Calculated properties

Compound; Space group; Method; Result
Pt3 Ru2; No. 166; r2SCAN meta-GGA; "V_zz(Ru) 0.49 ×10²¹ V/m²; unsigned quadrupole coupling constant (QCC) of Ru 5.42 MHz; highest nuclear quadrupole resonance frequency of ruthenium 1.63 MHz"
Ba1 Ge1 Pt1; No. 62; r2SCAN meta-GGA; "V_zz(Pt) 31.8 ×10²¹ V/m²; Pt-site field-gradient asymmetry parameter 0.55"